Simulation summary

compound	symmetry	system	functional	remark	density of states N(E) averaged over approximately E$_{F}$ ± 0.2 eV [states/eV per atom]
Sc4SiPS2	I-4m2	(100) surface, 10.5 Å film	HSE	doubtful	0.214
CrB-type ScGa (100) surface	-	thickness t = 4.0 Å	HSE	-	1.181